* Ho2CoIn8 [P4/mmm]: r²SCAN square root of the c-axis mean-square displacement (MSD) of Ho at 298 K 0.086 Å, u_rms of Ho perpendicular to c at 298 K 0.082 Å, square root of the c-axis mean-square displacement (MSD) of Co at 298 K 0.095 Å, u_rms of Co perpendicular to c at 298 K 0.081 Å, square root of the c-axis mean-square displacement (MSD) of In at 298 K 0.094 Å, u_rms of In perpendicular to c at 298 K 0.097 Å
* Fe7(AsO4)6 [P-1]: r2SCAN+U energy above the hull (EAH) 0.0 meV per atom, mass per unit volume 4.48 g/cc